Calculated properties

r2SCAN+rVV10 predicts that the reaction Si-H* + AlMe2Cl → Si-AlMeCl* + CH4 (ligand exchange on a hydrogen-ended surface) on 2×1-reconstructed Si(100) surface with each dimer atom capped by a single hydrogen atom (1.18 nm² cell) has a length of the newly formed Al–Si bond in the product of 2.42 Å.